Task: estimate the derived from HSE06, and from the study of a defect (r²SCAN+rVV10, against HSE06's band edges) result for a C-for-As substitution in neodymium arsenate (NdAsO₄) (space group I4₁/a).
Answer: formation energy ΔE_f of the ionised C dopant at the VB maximum 5.37 eV